{"formula": "AuPtRuV", "sg": "Pmmm", "case": "-3% (100) biaxial strain", "xc": "r2SCAN+D3(BJ)-ATM", "remark": "doubtful", "volume [Å³ per atom]": 14}
{"formula": "MgCu2O4", "sg": "I41/amd", "xc": "r2SCAN+D4", "volume [Å³ per atom]": 11}
{"formula": "YCaS2", "sg": "P4/mmm", "xc": "r²SCAN", "volume [Å³ per atom]": 22}
{"formula": "Cs3OI", "sg": "Pm-3m", "xc": "GGA-PBEsol", "volume [Å³ per atom]": 39}
{"formula": "Cu2Pt3Mo", "sg": "P4/mmm", "xc": "PET-MAD-S 1.6 (machine-learned potential)", "volume [Å³ per atom]": 14}
{"formula": "NiPtS4", "sg": "C2/m", "xc": "r2SCAN+D3(BJ)", "volume [Å³ per atom]": 17}
{"formula": "Ti2ZrSe6", "sg": "R-3", "xc": "optB88-vdW", "volume [Å³ per atom]": 24}
{"formula": "NbTa4HfC6", "sg": "P3m1", "xc": "rSCAN", "volume [Å³ per atom]": 11}
{"formula": "Ga3RuCa2", "sg": "R-3m", "xc": "r²SCAN", "volume [Å³ per atom]": 19}
{"formula": "Zn3CdSe3Te", "sg": "P3m1", "xc": "PET-MAD-S 1.6 (machine-learned potential)", "volume [Å³ per atom]": 26}
{"formula": "BiScSe3", "sg": "P21/m", "xc": "HSE", "volume [Å³ per atom]": 29}
{"formula": "Au4AgIn", "sg": "C2/m", "case": "+0.8% uniaxial strain along [001]", "xc": "LDA", "volume [Å³ per atom]": 17}
{"formula": "PdCu4Sn", "sg": "F-43m", "xc": "PET-OMat-S (machine-learned potential)", "volume [Å³ per atom]": 14}
{"formula": "Ca6SiGeO2", "sg": "Imm2", "xc": "r2SCAN0", "volume [Å³ per atom]": 21}
{"formula": "MnKSe2", "sg": "I-4m2", "xc": "PET-OMat-S (machine-learned potential)", "volume [Å³ per atom]": 27}
{"formula": "Cd3ZnSe2Te2", "sg": "P3m1", "xc": "vdW-DF2", "volume [Å³ per atom]": 34}